Simulation summary

We ran DFT (PBE) on a sheet of ZnGeCl6 (in the unit cell of ZnGeBr6) and found that its calculated direct gap Eg,dir is 2.398 eV.

We ran PBE0@PBE on hexagonal ZnS and found that its calculated direct gap Eg,dir is 3.946 eV. As measured, it has a band gap of 3.91 eV (2H, 2 K, gap at Gamma).

When YIn3Al2N6 (No. 8) (in the unit cell of YSc3Al2N6) is calculated with rev-vdW-DF2, the calculated direct gap Eg,dir is 1.537 eV.

We ran HSE06+D3(BJ) on CdZnGe2O6 (R3) and found that its calculated direct gap Eg,dir is 3.506 eV.

We ran HSE06@PBE on Mg2AsI (R3m) (+3% uniaxial strain along [11-20]) and found that its calculated direct gap Eg,dir is 1.363 eV.

We ran HSE06@PBE on SnPbSi2O8 (No. 47) and found that its calculated direct gap Eg,dir is 1.799 eV.

We ran GW (G0W0 from PBE) on HfZrO4 (P-4m2) (-1.2% biaxial strain in the (001) plane) and found that its calculated direct gap Eg,dir is 6.016 eV.

We ran r2SCAN+D3(BJ) on AlPO4 (No. 4) (+3% biaxial strain in (010), no Poisson relaxation) and found that its calculated direct gap Eg,dir is 6.010 eV.

We ran HSE06 hybrid DFT on ScAl3C3 (No. 194) and found that its calculated direct gap Eg,dir is 2.350 eV.

We ran B3LYP on Pt3TeO6 (No. 146) and found that its calculated direct gap Eg,dir is 0.747 eV.

When CsSrBr3 (No. 62) (-1.5% [010] uniaxial strain) is calculated with DFT (PBEsol), the calculated direct gap Eg,dir is 4.602 eV.

We ran DFT (PBE) on a sheet of BiSbTe3 and found that its calculated direct gap Eg,dir is 1.052 eV.

When Na2SrCdSb2 (No. 26) is calculated with DFT-LDA (remark: doubtful: the gap is so narrow that the bands may be crossed or inverted), the calculated direct gap Eg,dir is 0.136 eV.

When tetragonal SrZrO3 (No. 140) is calculated with HSE06 hybrid DFT, the calculated direct gap Eg,dir is 5.235 eV.

We ran DFT (PBEsol) on PbB2GeO6 (No. 148) (-1% biaxial strain parallel to (0001)) and found that its calculated direct gap Eg,dir is 4.148 eV.

We ran HSE06@PBE on α-Ga2O3 (No. 167) (+2.4% [11-20] uniaxial strain, lateral dimensions fixed) and found that its calculated direct gap Eg,dir is 4.246 eV. Experiment gives unstrained Ga2O3 (α (corundum), R-3c) a smallest direct gap of 5.3 eV.